Computed values

SiHCl adsorbed on the Co/Si-terminated CoSi₂(110) surface by rev-vdW-DF2 → shortest bond from adsorbate Si to surface Co 2.25 Å, shortest bond from adsorbate Si to surface Si 2.39 Å, Si-H bond length within the adsorbate 1.49 Å, Si-Cl bond length within the adsorbate 2.08 Å
SiCl on the (0001) surface of cobalt by rev-vdW-DF2 (remark: some starts fell apart, so it may be short-lived) → shortest bond from adsorbate Si to surface Co 2.22 Å, Si-Cl bond length within the adsorbate 2.06 Å
SiH₃SiH₂ adsorbed on the Co/Si-terminated CoSi(100) surface by rev-vdW-DF2 → shortest bond from adsorbate Si to surface Co 2.29 Å, shortest bond from adsorbate Si to surface Si 2.76 Å, shortest bond from adsorbate H to surface Co 1.54 Å, longest Si-H bond length within the adsorbate 1.79 Å, Si-Si bond length within the adsorbate 2.42 Å